First-principles data

* Si9Ge3N16 in No. 1: DFT-PBE static dielectric constant 8.6
* NaCl in Fm-3m, on the lattice of NaBr: PBE+D3(BJ) static dielectric constant 9.8; vs experimental value: unstrained NaCl (rock-salt, Fm-3m): static permittivity = 5.62
* rock-salt LiCl in Fm-3m, +1% biaxial strain in the (111) plane: DFT-PBEsol static dielectric constant 12.1; vs experimental value: unstrained LiCl (Fm-3m): static permittivity = 12 (table mostly at 300 K)
* TiO2 in No. 227: DFT-PBE static dielectric constant 7.5; vs experimental value: TiO2 (rutile, P42/mnm): static permittivity = 173 (single crystal, along the principal crystal axis)
* rock-salt BaS in Fm-3m: DFT-PBEsol static dielectric constant 14.4; vs experimental value: static permittivity = 11.3
* YScInN3 in No. 156: DFT-PBE static dielectric constant 51.1
* zinc-blende GaN in F-43m, +2% biaxial strain in the (001) plane: DFT-PBEsol static dielectric constant 10.9; vs experimental value: unstrained GaN (zincblende, F-43m): static permittivity = 9.3
* KLi6BiO6 in R-3m, +1% uniaxial strain along [1-100]: DFT-PBE static dielectric constant 10.9